Computed values

| Compound | Space group | Case | Method | Remark | Result | experimental value |
|---|---|---|---|---|---|---|
| SrCu2S2 | I4/mmm, tetragonal | neutral H in an interstitial position (H(i)), supercell size: 45 atoms | GGA-PBEsol | - | net spin moment of the cell 0.926 μB; largest spin moment on one atom 0.138 μB | - |
| rutile (TiO2) | - | Ti-site Nb (Nb(Ti)), site fraction 1/8 | GGA-PBEsol | - | substitution energy 1.14 eV | - |
| scheelite ZrGeO4 (001) surface | - | film 5.3 angstroms in thickness | HSE | - | calculated smallest direct gap 5.606 eV | - |
| Ag3ClF2 | I4/mmm, tetragonal | - | PET-MAD-S 1.6 (machine-learned potential) | doubtful: the cell and its end members may not have kept one structure | energy of mixing from AgF and AgCl in the Fm-3m structure 12.96 meV/atom | - |
| FeB-type TiSi | Pnma | - | GGA-PBEsol | - | formation energy -0.86 eV/atom | formation enthalpy -39.2 kcal/mol, or -0.85 eV/atom (orthorhombic) |
| HfZrTi2Se8 | Pm, monoclinic | - | HSE | - | calculated widest gap near the Fermi level 1.144 eV; calculated gap between filled and empty levels 1.144 eV | - |
| Mn2AsPS6 | - | sheet | r²SCAN | doubtful | work function 4.82 eV | - |
| Si3C | R-3m, rhombohedral | C-site P (P(C)), site fraction 1/8 | AM05 | doubtful: it includes the strain energy of another functional's geometry | substitution energy -0.68 eV | - |